compound & symmetry & case & functional & remark & result \\
\hline
alpha-GaN & - & vacancy–Be complex (V_Ga–Be_Ga), ground-state configuration in each charge state & DFT (r2SCAN) & the pair may not be bound; not checked against measurements & lowest principal value of the elastic dipole (positive if it expands the crystal) (charge -3, Fermi level at the valence band top) -7.2 eV; middle principal value of the elastic dipole (positive if it expands the crystal) (charge -3, Fermi level at the valence band top) -5.2 eV; highest principal value of the elastic dipole (positive if it expands the crystal) (charge -3, Fermi level at the valence band top) 1.3 eV \\
4H-SiC & P6₃mc, #186 & vacancy–vacancy complex (V_Si–V_C), ground-state configuration in each charge state & hybrid DFT (HSE06) & the spin is unsure; not checked against measurements & lowest principal value of the elastic dipole (positive if it expands the crystal) (charge +1, Fermi level at the valence band top) -3.1 eV; middle principal value of the elastic dipole (positive if it expands the crystal) (charge +1, Fermi level at the valence band top) 0.0 eV; highest principal value of the elastic dipole (positive if it expands the crystal) (charge +1, Fermi level at the valence band top) 5.1 eV \\
HfSiO4 & I41/amd & Ti on Hf's site next to a vacancy of Hf, in its lowest form at each charge & DD-r2SCAN & not checked against measurements & lowest principal value of the elastic dipole (positive if it expands the crystal) (charge -2, Fermi level at the valence band top) -9.1 eV; middle principal value of the elastic dipole (positive if it expands the crystal) (charge -2, Fermi level at the valence band top) 3.7 eV; highest principal value of the elastic dipole (positive if it expands the crystal) (charge -2, Fermi level at the valence band top) 6.1 eV \\
diamond cubic Si & Fd3̄m, #227 & S–Bi complex (S_Si–Bi_Si), ground-state configuration in each charge state & DFT (r2SCAN) & - & lowest principal value of the elastic dipole (positive if it expands the crystal) (charge +1, Fermi level at the valence band top) 4.0 eV; middle principal value of the elastic dipole (positive if it expands the crystal) (charge +1, Fermi level at the valence band top) 4.0 eV; highest principal value of the elastic dipole (positive if it expands the crystal) (charge +1, Fermi level at the valence band top) 16.6 eV \\